First-principles data

α-GaN, Li–S defect pair (LiGa–SN), charge 0, spin 1/2, about Cs symmetry, nucleus: S with 3 Ga at 2.23 to 2.25 Å and 1 Li at 2.25 Å, part of the defect, 3.19 Å from the atom with the most spin by PBEsol on HSE06 geometries (remark: the isotropic part lacks core polarization) => isotropic ³³S hyperfine constant 3.56 MHz, uniaxial hyperfine constant (A∥ − a)/2 of sulfur-33 3.49 MHz
monoclinic HfO2 (#14), S–Sn defect pair (SO–SnHf), charge -1, spin 1/2, on the O site with 3 Hf at a mean 2.08 Å, about C1 symmetry, nucleus: S with 1 Sn at 2.38 Å, 3 Hf at 2.39 to 3.06 Å and 1 O at 2.69 Å, part of the defect, 2.38 Å from the atom with the most spin by r2SCAN on HSE06 geometries (remark: this charge is never the stable one; the isotropic part lacks core polarization) => isotropic ³³S hyperfine constant 44.5 MHz, uniaxial hyperfine constant (A∥ − a)/2 of sulfur-33 14.6 MHz
zinc-blende GaAs (#216), S–vacancy defect pair (SAs–VGa), charge -1, spin 1/2, about Cs symmetry, nucleus: S with 3 Ga at 2.37 Å, part of the defect, 3.93 Å from the atom with the most spin by r2SCAN on HSE06 geometries (remark: the isotropic part lacks core polarization) => isotropic ³³S hyperfine constant 0.13 MHz, uniaxial hyperfine constant (A∥ − a)/2 of sulfur-33 0.36 MHz